Computed values

Q: What does r2SCAN give for orthorhombic InGa3PSb3 [Amm2] (under biaxial strain of +3% in the (100) plane)?
A: The mean atomic volume is 29 Å3/atom.

Q: What does PET-MAD-S 1.6 (machine-learned potential) give for Ni3AgCuGa3 [Pmm2] (-0.75% biaxial strain in the (100) plane)?
A: The mean atomic volume is 13 Å3/atom.

Q: What does PBEsol+DMFT give for rhombohedral TiW3S6Se2 [R-3m]?
A: The largest local d moment surviving at long times in the paramagnet is 0.111 μ_B, the largest instantaneous d-shell moment m_inst is 1.502 μ_B and the ratio of the quasiparticle effective mass to the band mass is 1.031.

Task: estimate the PET-MAD-S 1.6 (machine-learned potential) result for trigonal SrCu2GeSb2 [P-3m1] (cell parameters taken from SrCu2SnSb2).
Answer: bulk modulus K 39 GPa

Task: estimate the LDA result for trigonal Ge3Cl2Br4 [P-3m1] (ε_biax = +3.6% in the (0001) plane, all other strains zero).
Answer: electron effective mass m* 0.47 m₀

Q: What does r2SCAN give for tetragonal Mg2Hf2Mn [I4/mmm]?
A: The calculated density is 7.773 g cm⁻³, the mean nearest-neighbor separation is 2.850 Å, the unit-cell parameter a is 3.109 Å, the lattice constant c is 20.35 Å and the average Mn-site bond length (12 nearest neighbors) is 2.821 Å.

Q: What does PBEsol give for Hf8NiGe3 [P422] (+4.5% shear strain between [100] and [001])?
A: The average DOS within approximately ±0.4 eV of the Fermi level is 0.795 states/eV per atom, the ΔE vs. the undeformed cell is 9.277 meV per atom and the shear stress is 3.677 GPa.

Task: estimate the HSE12 result for tetragonal Zr8W [I4/mmm] (under biaxial strain of +0.5% in the (001) plane).
Answer: average DOS within approximately ±0.2 eV of the Fermi level 1.167 states/eV per atom

Task: estimate the TASK result for cubic Cs2KTbCl6 [Fm-3m].
Answer: net magnetization 0.6 μ_B/atom

Q: What does HSE06 give for trigonal Zr2NbSn2Se10 [P3m1] (remark: doubtful: it includes the strain energy of another functional's geometry)?
A: The ΔEf is -0.9 eV atom⁻¹.

Task: estimate the HSE12s result for orthorhombic C2N2S3 [Pnma] (remark: doubtful).
Answer: mh* (harmonic average over directions) 2.206 m₀

Task: estimate the BEEF-vdW result for tetragonal LaAg2Ga2 [I4/mmm].
Answer: average DOS within approximately ±0.2 eV of the Fermi level 0.593 states/eV per atom

Task: estimate the HSE06 result for monoclinic Sc6AsP2Sb3 [C2/m] (under biaxial strain of -1.5% in the (010) plane).
Answer: mean atomic volume 22 Å3/atom

Task: estimate the r2SCAN result for rhombohedral Al4P3As [R3m].
Answer: calculated density 2.711 g cm⁻³, mean nearest-neighbor separation 2.381 Å, unit-cell parameter a 3.908 Å, lattice constant c 38.30 Å and average Al-site bond length (4 nearest neighbors) 2.394 Å

Task: estimate the BLYP result for hexagonal TaPtSi [P-62m].
Answer: average DOS within approximately ±0.2 eV of the Fermi level 0.617 states/eV per atom

Q: What does PBEsol+DMFT give for cubic CaMnAu2 [Fm-3m]?
A: The largest local d moment surviving at long times in the paramagnet is 3.845 μ_B and the largest instantaneous d-shell moment m_inst is 3.905 μ_B.